DFT results

When CdTe (F-43m) with Li on 1.56% of the Cd sites (2.3×10²⁰ cm⁻³) (periodic array of neutral dopants, at the undoped r2SCAN+rVV10 lattice, no spin-orbit coupling) is calculated with TASK on r2SCAN geometries (remark: not checked against measurements), the hole–dopant coupling strength (RMS matrix element × cell volume, Δk = 0.42 Å⁻¹, 0.12 eV from the VBM) is 27 eV Å³.
When zinc-doped InAlP2 (P-4m2) containing 3.4×10²⁰ cm⁻³ of substitutional Zn_In (3.12% of that sublattice) (ordered alloy, periodic array of neutral dopants, at the undoped r2SCAN lattice, no spin-orbit coupling) is calculated with TASK on r2SCAN geometries (remark: not checked against measurements), the hole–dopant coupling strength (RMS matrix element × cell volume, Δk = 0.48 Å⁻¹, 0.17 eV from the VBM) is 130 eV Å³.
When InAlP2 in space group P-4m2 doped to 1.4×10²¹ cm⁻³ with C on the P sublattice (6.25% of sites) (ordered alloy, periodic array of neutral dopants, at the undoped r2SCAN lattice, no spin-orbit coupling) is calculated with r²SCAN (remark: not checked against measurements), the hole–dopant coupling strength (RMS matrix element × cell volume, Δk = 0.78 Å⁻¹, 0.21 eV from the VBM) is 6 eV Å³.
When the F-43m AlAs host with zinc incorporated at 3.12% of the aluminum lattice positions (6.8×10²⁰ cm⁻³) (periodic array of neutral dopants, at the undoped r2SCAN lattice, no spin-orbit coupling) is calculated with r²SCAN (remark: not checked against measurements), the hole–dopant coupling strength (RMS matrix element × cell volume, Δk = 0.55 Å⁻¹, 0.17 eV from the VBM) is 63 eV Å³.
When the F-43m AlSb host with germanium incorporated at 3.12% of the antimony lattice positions (5.4×10²⁰ cm⁻³) (periodic array of neutral dopants, at the undoped r2SCAN+rVV10 lattice, no spin-orbit coupling) is calculated with HSE06 on r2SCAN geometries (remark: not checked against measurements), the hole–dopant coupling strength (RMS matrix element × cell volume, Δk = 0.51 Å⁻¹, 0.21 eV from the VBM) is 39 eV Å³.
We ran r2SCAN on r2SCAN+rVV10 geometries on heavily Zn-doped γ-InSe (R3m), [Zn] = 1.1×10²¹ cm⁻³ (6.25% of In sites) (bulk layered crystal, periodic array of neutral dopants, site beside 3 Se and 1 In (in its layer's lower half, along z), at the undoped r2SCAN+rVV10 lattice, site symmetry 3m, no spin-orbit coupling) (remark: not checked against measurements; another form is close in energy, and other methods may prefer it) and found that its hole–dopant coupling strength (RMS matrix element × cell volume, Δk = 0.37 Å⁻¹, 0.61 eV from the VBM) is 210 eV Å³.